near-interfacial V_O in an amorphous HfO₂/InGaZn₄O₇ bilayer, both layers amorphous, 0.9 Å into the amorphous InGaZn4O7 from interface 2 by TASK (remark: one site in one model; shallow levels aren't counted; a nearby site is lower; a lower state of another sort isn't counted; a lower structure may be missing) => energetically favored charge state with the Fermi level at the top of the valence band of amorphous InGaZn₄O₇ 2 e, most stable charge state when EF lies at the CBM of a-InGaZn₄O₇ 0.00 e
V_O with added N near the a-Al₂O₃/a-InGaZn₄O₇ interface, 6.4 Å into the amorphous InGaZn4O7 from interface 1 by HISS (remark: one site in one model; shallow levels aren't counted; includes a wider rearrangement of the stack) => energetically favored charge state with the Fermi level at the top of the valence band of amorphous InGaZn₄O₇ 3 e, most stable charge state when EF lies at the CBM of a-InGaZn₄O₇ -1 e